Calculated properties

According to DFT (PBEsol), the Σ35 (513)[11-2] symmetric tilt grain boundary in fcc Cu (pulled along its normal at 0 K with the lateral lattice held, 40-site bicrystal 4.4 Å across at its narrowest with boundaries 12 Å apart, 450 eV cutoff, strain counted from the clean bicrystal's length, tension positive) has a normal stress under 18% tensile strain of 18.7 GPa, a normal stress under 21% tensile strain of 19.7 GPa and a normal stress under 22.5% tensile strain of 19.8 GPa.